DFT results

vacuum-separated HfO2 (001) slab containing 3 cation planes and constructed from the tetragonal structure (space group P42/nmc), indexed with a = 3.6 Å, b = 3.6 Å, c = 5.2 Å, no adsorbates, symmetry imposed by one-shot HSE06 on r²SCAN+rVV10 orbitals and geometries (remark: this method missed its lab check; keeps its phase only while its symmetry is held; the k-mesh can miss a band edge) → average bulk-referenced IP of the two surfaces 8.79 eV
vacuum-separated Hf0.5Zr0.5O2 (110) slab containing 6 cation planes and constructed from the tetragonal structure (space group P42/nmc), hkl for a 3.6 × 3.6 × 5.2 Å cell, Hf/Zr planes alternating, 1 × (O → NH) per face per 26 Å² by r²SCAN+rVV10 (remark: the same calculation in HSE06 missed its lab check; it may have no barrier to the lower form; sensitive to the arrangement of H; only metastable; the k-mesh can miss a band edge) → average bulk-referenced IP of the two surfaces 7.03 eV